Calculated properties

BLYP gives the (100) facet of Cs2AuBr7 (space group I4/mmm, tetragonal) (15.9 Å film) an electron affinity (EA) of 4.7 eV.
HSE12s gives the (100) surface of In3Al2Sb5 (space group I-4m2) (9.0 Å film) an electron affinity (EA) of 3.8 eV.
optB86b-vdW predicts that the (11-20) facet of CsNaPH (space group P3m1, trigonal) (10.2 Å film) has an electron affinity (EA) of 2.3 eV.
HSE06 gives the (10-10) facet of SiSn (space group P-3m1, trigonal) (11.0 Å film, hydrogen-capped) an electron affinity (EA) of 3.5 eV.
optB88-vdW gives the (100) facet of t-HfO2 (8.9 Å film) an electron affinity (EA) of 2.2 eV. When HfO2 (phase not stated) is measured, the electron affinity is 2.5 eV.
r2SCAN predicts that the (100) surface of SrAgTeF (space group P4/nmm) (4.3 Å film) has an electron affinity (EA) of 2.9 eV.
r2SCAN+D3(BJ) gives a 2D slab of MoSeTe (space group P63mc, hexagonal) (1 layer) (remark: doubtful) an electron affinity (EA) of 3.5 eV.
TASK predicts that the (110) facet of Li4UO5 (space group I4/m, tetragonal) (14.2 Å film) has an electron affinity (EA) of 2.9 eV.
r2SCAN+D3(BJ) gives a 2D slab of SiP an electron affinity (EA) of 4.1 eV.
r2SCAN+rVV10 predicts that the (11-20) facet of wurtsalt ZnZrN2 (8.2 Å film) has an electron affinity (EA) of 2.0 eV.
HSE06 predicts that the (11-20) facet of Na2ThF6 (space group P-31m, trigonal) (8.4 Å film) has an electron affinity (EA) of 1.3 eV.
HSEsol gives the (101) facet of Cu2ZnBr4 (space group I-42m, tetragonal) (10.0 Å film) an electron affinity (EA) of 3.5 eV.